DFT results

compound; space group; functional; remark; energy relative to the composition-weighted average of BiSb3Se6 and BiSb3S6 in their Cm forms [meV atom⁻¹]
Bi2Sb6SeS11; Pm; PBEsol0; doubtful: it includes the strain energy of another functional's geometry; -2.815